## luzonite-type Ga<sub>0.75</sub>Al<sub>0.25</sub>As, interstitial Co atom (Co<sub>i</sub>), ordered alloy
DD-RSH-CAM results
remark: a lower state may be missing; a further charge may be stable; this method missed its lab check
highest stable charge: 2 e
lowest stable charge: 0.00 e

## YAG (Y3Al5O12) [Ia-3d], Na on Al's site, on the 16a site with 6 O neighbours at a mean 1.92 Å
DD-RSH-CAM results
remark: a charge may not be stable; a further charge may be stable
highest stable charge: 0.00 e

## rhombohedral indium(II) selenide, Bi dopant on a Se site (Bi<sub>Se</sub>), substitutional site 3a, coordination number 3 with In ligands, mean bond length at the site 2.65 Å
r2SCAN+rVV10 with HSE06 band edges results
remark: this method missed its lab check
highest stable charge: 0.00 e
lowest stable charge: -1 e

## galena (PbS) [Fm-3m], P on Pb's site
HSE06 results
remark: this method missed its lab check
highest stable charge: 1 e
lowest stable charge: 0.00 e